Simulation summary

rhombohedral Ag<sub>2</sub>K<sub>2</sub>Zn<sub>15</sub> [R-3m] | r2SCAN | magnetic moment: 0.00 μB per atom
cubic NbSn [P2<sub>1</sub>3] | r2SCAN | mean formation energy of a set of vacancies: 2.11 eV
triclinic Al<sub>23</sub>B<sub>50</sub> [P-1] | r2SCAN | bulk modulus: 195 GPa
(103) orthorhombic AlSc<sub>3</sub>Si<sub>2</sub> surface [Cmcm] | r2SCAN+rVV10 | vacuum work function: 4.18 eV
cubic NbSi [Fm-3m], without spin polarization | r2SCAN | cell volume per atom: 17.0 A^3/atom
trigonal CBTS (BaCu<sub>2</sub>SnS<sub>4</sub>) [P3<sub>1</sub>21] | HSE06 | magnetic moment: 0.00 μB per atom
triclinic Cd<sub>8</sub>Mg<sub>3</sub>SrTe<sub>12</sub> [P1] | HSEsol | cell volume per atom: 34.9 A^3/atom
tetragonal Mn<sub>4</sub>Ni<sub>15</sub>Sb [P4/mmm] | r2SCAN | cell volume per atom: 11.5 A^3/atom
stannite CuGaS<sub>4</sub>Zn<sub>2</sub> | r2SCAN | modulus of rigidity (G): 37 GPa | Young's modulus: 97 GPa
Ti5O2 [C2/c], (510) surface | r2SCAN | surface energy per unit area: 1.98 J m⁻²
Ir2B3 [P63/mmc] | r2SCAN | modulus of rigidity (G): 112 GPa | Young's modulus: 298 GPa
monoclinic copper(II) iodate (Cu(IO<sub>3</sub>)<sub>2</sub>) [P2<sub>1</sub>], (011) face | r2SCAN+U | surface energy per unit area: 0.45 J m⁻²
monoclinic Ba<sub>2</sub>FeO<sub>5</sub>Y [P2<sub>1</sub>/c] | r2SCAN | E<sub>f</sub>: -2.90 eV per atom
orthorhombic HgIn<sub>4</sub>Se<sub>3</sub> [Pmn2<sub>1</sub>] | r2SCAN+rVV10 | magnetic moment: 0.00 μB per atom
orthorhombic ordered InAs<sub>0.25</sub>P<sub>0.75</sub> [Amm2], gap: HSE06, wavelength: 589, thickness: 500 | r2SCAN with independent particles and HSE06's gap, at long wavelengths | independent-particle refractive index in the long-wavelength limit: 3.12 | IPA birefringence Δn(0) in the static limit: 0.005
monoclinic Ag<sub>32</sub>Se<sub>32</sub>Sn<sub>7</sub>W [Cm] | r2SCAN+rVV10 | cell volume per atom: 24.2 A^3/atom